Computed values

When Na3ScAs2 (space group Cmmm) is calculated with DFT (PBEsol) (remark: without LO-TO splitting), the top zone-centre optical mode is 244 1/cm.